At the HSE06 hybrid DFT level, the (100) surface of Cd5HgTe6 [C2] (6.9 Å film) shows a computed E$_{g}$^dir of 2.056 eV.